DFT results

Within LAK, Mg4Rh2SnGe (P-6m2) is found to have a theoretical bandgap of 0.0 eV.
Ni2RuY3 (P4/mmm, no. 123) was studied in optB88-vdW (remark: doubtful: it includes the strain energy of another functional's geometry), where its formation enthalpy equals -0.5 eV per atom.
Within DFT (PBEsol), Cs2Te5 (C2/m) (on the lattice of Rb2Te5) is found to have a softest optical mode frequency at q = 0 (negative if unstable) of 43.07 cm⁻¹.
AlBAs2 (R3m) (+1% biaxial strain in the (0001) plane) was studied in PET-MAD-S 1.6+D3(BJ) (machine-learned potential), where its cell volume per atom equals 18 Å³/atom.
cubic Al3Ti (+1% uniaxial strain along [110]) was studied in r2SCAN meta-GGA (remark: without LO-TO splitting), where its highest phonon wavenumber at q = 0 (without LO–TO splitting) equals 358 cm⁻¹.
Within DFT (PBEsol), Zn2CaK2Te4 (C2/m, no. 12) is found to have an average electron effective mass of 0.35 m_0.
PtPdLa2 (Amm2, no. 38) was studied in PET-OMAD-S (machine-learned potential) (remark: doubtful: it relaxed to a cell whose proportions differ from the given one's by over 8%), where its formation enthalpy equals -1.0 eV per atom.
InAuZr (P63/mmc, no. 194) was studied in r2SCAN+rVV10, where its density of states N(E) averaged over approximately EF ± 0.2 eV equals 0.314 states/eV per atom.
Within PET-OMat-S (machine-learned potential), GaHg2AgS4 (I-42m, no. 121) (+2% biaxial strain in the (001) plane) is found to have a cell volume per atom of 25 Å³/atom.
Ga2Al3As5 (Imm2, no. 44) was studied in HSE06 hybrid DFT, where its softest optical mode frequency at q = 0 (negative if unstable) equals 68.27 cm⁻¹.
Within PET-OMat-S (machine-learned potential), IrCo2V3 (C2/m, no. 12) is found to have a softest optical mode frequency at q = 0 (negative if unstable) of 94.10 cm⁻¹.
Within r2SCAN meta-GGA, Al2Y6O (Fm-3m, no. 225) is found to have a K0 of 66 GPa.